Q: What does PET-OMat-S (machine-learned potential) give for Pd5Al3 (Cmmm, orthorhombic)?
A: The enthalpy of formation is -0.83 eV atom⁻¹.